First-principles data

α-Al$_{2}$O$_{3}$, interstitial C diffusion, path: the lowest for long-range travel, charge -2
functional: GGA-PBEsol
remark: not checked against measurements
minimum eigenvalue of ΔP$_{ij}$ = P$_{ij}$(saddle) − ⟨P$_{ij}$(ground state)⟩, averaged over orientations, P being the elastic dipole tensor (positive for expansion): -7.7 eV
middle principal value of the elastic dipole difference between the transition state and the orientational average of the ground state, positive for expansion: 7.5 eV
highest principal value of the activation elastic dipole tensor (saddle point minus orientation-averaged ground state, positive for expansion): 17.0 eV

Ti2GeC MAX phase [P63/mmc], r2SCAN structure
functional: LAK
average carrier speed at the Fermi level: 5.83 ×10⁵ m/s